First-principles data

r2SCAN run on spinel Al₂CdS₄ [Fd3̄m, cubic] finished: ΔEf = -1.1 eV per atom
r2SCAN, against HSE06's band edges run on Ti₃GeO₈ [C222, orthorhombic], substitutional Al on the Ge site (Al_Ge) finished: depth of the donor charge transition level from the CBM = 3.11 eV, acceptor level above the VBM = 0.85 eV, energy separation between the deepest defect level and the nearest band edge = 0.85 eV
r2SCAN run on Pd₆Mg₅Y [P2/m, monoclinic] finished: total magnetic moment per atom = 0.0 μB per atom
r2SCAN run on MnAg₂F₆ [P3̄m1, trigonal] finished: ΔEf = -2.1 eV per atom
r2SCAN run on Nb2Te [P4/nmm] finished: B0 = 55 GPa
r2SCAN+rVV10 run on Pb₃Hg [P4/mmm, tetragonal] finished: particle elongation (Gibbs–Wulff construction) = 1.02, degree of flatness of the equilibrium particle shape = 1, area fraction of the dominant facet family in the Wulff shape = 39 %, weighted surface energy γ̄ (Wulff shape) = 0.49 J/m², E_form (5 nm NP) = 0.116 eV per atom, degree of sphericity of the equilibrium crystal habit = 0.96
r2SCAN+rVV10, against HSE06's band edges run on SnMgAsP [I2₁2₁2₁, orthorhombic], Zn at an interstitial site (Znᵢ) finished: depth of the donor charge transition level from the CBM = 0.22 eV, energy separation between the deepest defect level and the nearest band edge = 0.72 eV
r2SCAN run on ordered BeTe₀.₅Se₀.₅ [I4̄2d, tetragonal] finished: mean atomic volume = 20 Å^3/atom
r2SCAN run on CuPt₃Sr₂Si₄ [P4̄m2, tetragonal] finished: total magnetic moment per atom = 0.0 μB per atom
r2SCAN run on Rh₃Ni [I4/mmm, tetragonal] finished: largest local moment = 0.96 μ_B, magnetisation μ0M = 0.39 T, unsigned degree of spin polarisation at EF = 32 %, energy by which FM order is favored over the best competing order = 66 meV per magnetic atom
r2SCAN run on HgAl2S4 [I-4] finished: B0 = 44 GPa
the study of a defect in DD-RSH-CAM (with r2SCAN's lattice and size correction) run on YAG (Y3Al5O12) [Ia-3d], interstitial Al finished: deepest defect level from the nearest band edge (DD-RSH-CAM) = 1.65 eV